First-principles data

Within HSE06 hybrid DFT, FeNi2SbO6 (space group R3) is found to have a frequency of the highest optical mode at Γ calculated with the HSE06 hybrid functional, neglecting LO–TO splitting of 720 1/cm, an integrated molar absorption coefficient of the strongest IR line at the HSE06 level of 1734 km/mol per formula unit, a total IR intensity per unit volume (HSE06) of 71.45 km/mol per Å³, a HSE06 IR intensity ratio I_max/ΣI of 23 % and a wavenumber of the most intense infrared band calculated with HSE06 of 419 1/cm. Within r2SCAN+U, Cu11O26As6 (space group P-1) is found to have an incompressibility of 87 GPa. Within r2SCAN+rVV10, the (131) W5Nb surface (space group Cmmm) is found to have a specific surface energy of 3.72 J m-2. Tb5ZnTe4 (space group I4/m) was studied in r2SCAN+rVV10, where its atomic volume equals 28.5 Å3/atom. NbMg2N3 (space group P2_1/c) was studied in HSE06 hybrid DFT, where its net spin moment equals 0.00 μB/atom. InTeS (space group P2_1/c) was studied in r2SCAN+rVV10, where its net spin moment equals 0.00 μB/atom. Within r2SCAN meta-GGA, olivine-type magnesium thioaluminate is found to have a formation enthalpy of -1.40 eV/atom. Within r2SCAN+rVV10, AuCuTe2Se2 (space group P2_1/m) is found to have a D_calc of 7.56 g/cm3, a ΔE vs. competing phases of 50 meV per atom, an energy of cohesion of 3.12 eV/atom and an electronic DOS g(EF) of 0.07 per eV per atom. Sc2GeTe (space group R-3m) was studied in r2SCAN meta-GGA, where its modulus of elasticity in shear equals 45 GPa and its Young's modulus E equals 113 GPa. SbTe5 (space group P2/m) was studied in optB86b-vdW, where its formation enthalpy equals -0.01 eV/atom. Within r2SCAN meta-GGA, Na2Zn16Al (space group R3m) is found to have an average screening contribution to the Al 2p3/2 shift of -0.15 eV. RuTaO4 (space group C2/m) (gap: HSE06) was studied in r2SCAN, with independent particles, where its layer thickness d (OD = 3, λ = 193 nm) equals 76 nm, its film refractive index at 193 nm equals 2.41 and its Im(ñ) of the film at 193 nm equals 1.36. TbCuO2 (space group R-3m) was studied in r2SCAN meta-GGA, where its D_calc equals 6.79 g/cm3 and its ΔE vs. competing phases equals 25 meV per atom. the (101) In5Ag2Na surface (space group Immm) was studied in r2SCAN meta-GGA, where its specific surface energy equals 0.49 J m-2. Within r2SCAN+rVV10, Cs2MgH4 (space group Pnma) is found to have a net spin moment of 0.00 μB/atom. Within r2SCAN meta-GGA, Cu3NiLi (space group Cmcm) is found to have a formation enthalpy of 0.03 eV/atom.